Computed values

crystal	case	method	remark	result
a regular Si-O bond near the interface of orthorhombic Hf0.5Zr0.5O2(100) on amorphous SiO2	0.6 Å into the amorphous SiO2 from interface 1, total charge 0, reaction: Si-O + HCl → Si-Cl + H-O	RPBE	one path at one site in one model; not checked against measurements	initial-state energy, E_IS, with the lone neutral site and HCl in the gas phase as the energy zero 0.39 eV; energy at the top of the minimum-energy path relative to the unreacted neutral site and isolated HCl 3.32 eV; ΔE_FS vs. neutral site + HCl(g) 1.56 eV
oxygen vacancy near the SiO2/Si(001) interface	0.1 Å into the Si from interface 1, total charge 0, reaction: Si-Si + HCl → Si-Cl + H-Si	r²SCAN+rVV10	one path at one site in one model; not checked against measurements	initial-state energy, E_IS, with the lone neutral site and HCl in the gas phase as the energy zero -0.38 eV; energy at the top of the minimum-energy path relative to the unreacted neutral site and isolated HCl 0.69 eV; ΔE_FS vs. neutral site + HCl(g) -0.09 eV
ordinary Si–O bond in the vicinity of the interface of amorphous HfO2 on amorphous SiO2	1.3 Å into the amorphous SiO2 from interface 1, total charge 0, reaction: among the atoms of Si-O + HCl, a step that breaks Cl-H and forms O-H and Si-Cl	DFT (r2SCAN)	one path at one site in one model; not checked against measurements	initial-state energy, E_IS, with the lone neutral site and HCl in the gas phase as the energy zero 0.44 eV; ΔE_FS vs. neutral site + HCl(g) 2.98 eV
near-interface Ga-O bond in amorphous SiO2/β-Ga2O3(-201)	0.0 Å into the β-Ga2O3 from interface 1, total charge 0, reaction: Ga-O + HCl → Ga-Cl + H-O	hybrid DFT (HSE06)	one path at one site in one model; the bonds that change differ from those named; not checked against measurements	initial-state energy, E_IS, with the lone neutral site and HCl in the gas phase as the energy zero 0.69 eV; energy at the top of the minimum-energy path relative to the unreacted neutral site and isolated HCl 2.08 eV; ΔE_FS vs. neutral site + HCl(g) 0.46 eV